First-principles data

* wolfram [#229], ordered alloy with silicon at a site fraction x = 1/16 on the tungsten sublattice, W₁₅Si (Pm-3m), neutral cell, [100] uniaxial tension with lateral and shear stresses relaxed: DFT (r2SCAN) distance between the W-W neighbours that the load stretches most (at 12.5% tensile strain) 3.541 Å, distance between the W-W neighbours that the load stretches most (at 14% tensile strain) 3.602 Å, distance between the W-W neighbours that the load stretches most (at 15% tensile strain) 3.639 Å, distance between the W-W neighbours that the load stretches most (at 16.2% tensile strain) 3.697 Å, distance between the W-W neighbours that the load stretches most (at 17.5% tensile strain) 3.750 Å